First-principles data

barium lead palladium oxide Ba2PbPdO4 (I4/mmm, #139) / DFT (PBEsol) (remark: doubtful: two programs disagree under PBEsol) / energy of mixing from Ba3PdO4 and Pb3PdO4 in the I4/mmm structure -91.00 meV/atom